First-principles data

At the r²SCAN level, a pair made of a Mg-on-In substitution and a S-on-P substitution in zincblende indium phosphide [F-43m] (defect charge of 0) shows a P Bader charge (mean of 3 atoms, 3.2 Å from defect centre) of -1.06 e, an In Bader charge (mean of 3 atoms, 3.3 Å from defect centre) of 0.88 e, an In Bader charge (mean of 6 atoms, 4.4 Å from defect centre) of 0.82 e and a P Bader charge (mean of 2 atoms, 5.2 Å from defect centre) of -0.82 e.